FePdGa2 (P4/mmm); r²SCAN; V_zz at the Fe nucleus 3.86 ×10²¹ V/m²; quadrupole asymmetry parameter for iron 0.00; V_zz at the Ga nucleus 0.78 ×10²¹ V/m²; quadrupole asymmetry parameter for gallium 0.00; Ga NQCC (absolute value) 3.23 MHz; frequency of the uppermost Ga NQR line 1.62 MHz
Mg3In4Sn (C2/m); r²SCAN; V_zz at the Sn nucleus -18.3 ×10²¹ V/m²; quadrupole asymmetry parameter for tin 0.84
Ca5Rh2 (C2/c); r²SCAN; V_zz at the Rh nucleus 2.50 ×10²¹ V/m²; quadrupole asymmetry parameter for rhodium 0.33
C6H5NO7PbS (P-1); r2SCAN+rVV10; V_zz at the S nucleus 2.12 ×10²¹ V/m²; quadrupole asymmetry parameter for sulfur 0.97; S NQCC (absolute value) 3.56 MHz; frequency of the uppermost S NQR line 2.04 MHz
WBe22 (Fd-3m); r²SCAN; V_zz at the W nucleus 0.00 ×10²¹ V/m²
Y3GeSe2 (Immm); r²SCAN; V_zz at the Ge nucleus 2.53 ×10²¹ V/m²; quadrupole asymmetry parameter for germanium 0.54; Ge NQCC (absolute value) 12.0 MHz; frequency of the uppermost Ge NQR line 1.95 MHz; V_zz at the Se nucleus -1.97 ×10²¹ V/m²; quadrupole asymmetry parameter for selenium 0.40
LiAcTeO5 (C2/c); r²SCAN; V_zz at the Li nucleus 0.167 ×10²¹ V/m²; quadrupole asymmetry parameter for lithium 0.37; Li NQCC (absolute value) 0.161 MHz; frequency of the uppermost Li NQR line 0.083 MHz; V_zz at the Ac nucleus 50.3 ×10²¹ V/m²; quadrupole asymmetry parameter for actinium 0.53
HfAu5 (C2/m); r²SCAN; V_zz at the Hf nucleus 8.20 ×10²¹ V/m²; quadrupole asymmetry parameter for hafnium 0.47; Hf NQCC (absolute value) 668 MHz; frequency of the uppermost Hf NQR line 140 MHz